Ba2MgSe2F2 (P-4m2) by DFT (r2SCAN) => formation enthalpy -2.90 eV per atom